DFT results

Q: What does transition-state theory on PBE0-D3(BJ) give for the gas-phase reaction SiH3(OtBu) → SiH2 + tBuOH (remark: not checked against measurements; the saddle lies below the separated products)?
A: The decadic logarithm of k∞ in s⁻¹ at a temperature of 200 °C is -20.1, the decadic logarithm of k∞ in s⁻¹ at a temperature of 300 °C is -14.2 and the decadic logarithm of k∞ in s⁻¹ at a temperature of 400 °C is -10.0.

Q: What does transition-state theory on r²SCAN-D4//PBE0-D3(BJ) give for the gas-phase reaction Sb(vinyl)3 → SbH(vinyl)2 + C2H2 (remark: not checked against measurements)?
A: The decadic logarithm of k∞ in s⁻¹ at a temperature of 200 °C is -17.0, the decadic logarithm of k∞ in s⁻¹ at a temperature of 300 °C is -11.5 and the decadic logarithm of k∞ in s⁻¹ at a temperature of 400 °C is -7.7.